| formula | space group | theory | remark | energy of mixing ΔE_mix (reference states: Rb2FBr and Rb2FCl, both in space group P4/mbm) [meV atom⁻¹] |
|---|---|---|---|---|
| Rb4F2BrCl | P4/m | PBEsol | doubtful: it includes the strain energy of another functional's geometry | 1.964 |